| Crystal | System | Functional | Remark | Result |
|---|---|---|---|---|
| elementary step MoO(OH)* + * → MoO* + OH* on Mo(111) | - | RPBE//rev-vdW-DF2 | this method puts whole depositions too far uphill | reaction energy relative to isolated adsorbed species, without coadsorbate interactions 0.24 eV |
| F-covered Ru(0001) (4.0 F atoms per nm² on the terrace) | etch step *RuF + *F → RuF2(g) (the Ru is an adatom, and takes F from the terrace), cell area 1.01 nm² | rev-vdW-DF2//r2SCAN+rVV10 | not checked against measurements; the open-shell product is less sure | E_rxn to the isolated products 4.37 eV; E_des(product) 4.03 eV; desorption energy of the gaseous product from its lowest adsorbed form found 4.18 eV |
| H atom transfer from adsorbed CH2CHCCH to the Al-terminated θ-CuAl2(001) surface, leaving CHCHCCH* | - | optB88-vdW//rev-vdW-DF2 | not checked against measurements | reaction energy relative to isolated adsorbed species, without coadsorbate interactions 0.41 eV |
| pristine TiN(100) | reaction MoOCl4 → MoOCl3* + Cl*, supercell area of 1.16 nm² | r2SCAN+rVV10 | not checked against measurements; other bonds change too | ΔEr for forming the adsorbed products from the non-interacting reactants -6.42 eV |
| the reaction RhF2* → RhF* + F* on Rh(111) | - | RPBE//rev-vdW-DF2 | this method puts whole depositions too far uphill | reaction energy relative to isolated adsorbed species, without coadsorbate interactions 0.10 eV |
| reaction TaNI* + H* → TaN* + HI* on N-terminated ε-TaN(10-11) | - | optB88-vdW//rev-vdW-DF2 | this method puts whole depositions too far uphill | reaction energy relative to isolated adsorbed species, without coadsorbate interactions 2.41 eV |
| OH* → H* + O* on Ni/Si-terminated NiSi(111) | - | r2SCAN+rVV10//rev-vdW-DF2 | not checked against measurements | reaction energy relative to isolated adsorbed species, without coadsorbate interactions -0.59 eV |
| silicon-rich amorphous SiN:H containing 13 at.% hydrogen (modeled as Si52N56H16) | reaction Si-Si + H2O → Si-OH + H-Si of one molecule with one Si-Si bond, local geometry of one site picked for a low-lying saddle point: 2.6 Å bond from the attacked Si (bound to 2 N, 2 Si) to the leaving Si (bound to 1 N, 3 Si, angles to the bond 109°, 112° and 126°) | PBE0-D3(BJ) on r2SCAN+rVV10 geometries | the same calculation in r2SCAN+rVV10 missed its lab check on reaction energies; the glass is a bond-switching model | energy of reaction from the separated gas molecule and glass, negative when energetically favored -1.22 eV |
| the reaction C2H6* → C2H5* + H* on Al/Ni-terminated NiAl(110) | - | r2SCAN+rVV10//rev-vdW-DF2 | not checked against measurements | reaction energy relative to isolated adsorbed species, without coadsorbate interactions 0.62 eV |
| wurtzite CoO(0001) with 5.7 bridging OH per nm² (a model of cobalt's native oxide) | reaction MoCl5 → MoCl4* + Cl* at a full inhibitor layer of aniline (bound by aniline + OH* → C6H6N* + H2O; 3.6 per nm²), 1.40 nm² cell | rev-vdW-DF2//r2SCAN+rVV10 | not checked against measurements; other bonds change too; this method nearly closes the oxide's gap | ΔEr for forming the adsorbed products from the non-interacting reactants -2.28 eV |
| W(110) (clean surface) | reaction [S]* + Hf(MeCp)2Me(OMe) → Me* + [S]Hf(MeCp)2(OMe)* (Hf(MeCp)2Me(OMe) = methoxo(methyl)bis(methylcyclopentadienyl)hafnium) at a full inhibitor layer of butanethiol (bound by BuSH → C4H9* + S* + ½ H2; 2.7 per nm²), supercell area of 1.48 nm² | optB88-vdW//r2SCAN+rVV10 | not checked against measurements | ΔEr for forming the adsorbed products from the non-interacting reactants 0.04 eV; reaction energy from the separated reactants to the separated products 3.45 eV |
| amorphous HfO2 with 6.7 OH/nm² | reaction O-[C3H9Si]* + Hf(NMe2)4 → O-Hf(NMe2)3* + [C3H9Si]NMe2 (Hf(NMe2)4 = tetrakis(dimethylamido)hafnium) at a full inhibitor layer of (diethylamino)trimethylsilane (bound by SiMe3(NEt2) + H* → SiC3H9* + C4H11N; 2.5 per nm²), less one molecule per cell,, supercell area of 1.19 nm² | HSE06-D3(BJ)//r2SCAN+rVV10 | not checked against measurements; one patch of a glass that a learned potential made; other bonds change too | ΔEr for forming the adsorbed products from the non-interacting reactants -1.44 eV; reaction energy from the separated reactants to the separated products -0.56 eV |
| bond-breaking step that turns adsorbed AlFI into adsorbed AlF plus iodine adatom on Al/Rh-terminated RhAl(110) | - | RPBE//rev-vdW-DF2 | this method puts whole depositions too far uphill; a pose with a barely broken bond is lower | reaction energy relative to isolated adsorbed species, without coadsorbate interactions -0.55 eV |
| clean Si(001)-(2×1) with one top-layer Sn neighbour that is not bonded to the reaction site, at the nearest like site | reaction AsH3(g) → AsH2* + H* (dissociative adsorption) at the two atoms of one dimer (bare Si and bare Si), surface supercell of 2.36 nm² | rev-vdW-DF2//r2SCAN+rVV10 | not checked against measurements | E(product) − E(separated reactants) -2.23 eV |
| otherwise H-terminated 4H-SiC(000-1) with bilayer steps | reaction Br* + H* → HBr(g) (recombinative desorption) at two neighbouring atoms of a step's edge (Si-Br and Si-H), surface supercell of 2.62 nm² | HSE06-D3(BJ)//r2SCAN+rVV10 | not checked against measurements; a structure isn't fully relaxed; its electronic state is in doubt | energy of reaction to the separated products 4.35 eV; energy required to desorb the gaseous product 0.33 eV |
| a-WO3 with 4.1 OH/nm² (W native oxide model) | reaction O-H* + MoO2Cl2 → O-MoO2Cl* + HCl, supercell area of 1.46 nm² | optB88-vdW//r2SCAN+rVV10 | not checked against measurements; one patch of a glass that a learned potential made | energy of the separated products relative to the separated reactants, with surface annealing -0.15 eV |